InSnAu4Sb2Bi4 (Pm) by optB88-vdW (remark: doubtful: it includes the strain energy of another functional's geometry) → enthalpy of mixing ΔH_mix from the R3m end members InAu2SbBi2 and SnAu2SbBi2 1.347 meV atom⁻¹